According to PBEsol, W substituting for V in L10 VIr (P4/mmm) (1 in 16) has an energy of substitution of 0.48 eV.